{"compound": "NiSb2F8", "space_group": "C2/c, monoclinic", "system": "(001) surface plane, outermost layer F, subsurface F, from the bulk band edges", "method": "r²SCAN+U", "electron affinity χ [eV]": 3.33}
{"compound": "B8 MgTe", "system": "(10-12) surface plane, outermost layer Te, subsurface 2 Mg, from the bulk band edges", "method": "HSE", "electron affinity χ [eV]": 3.77}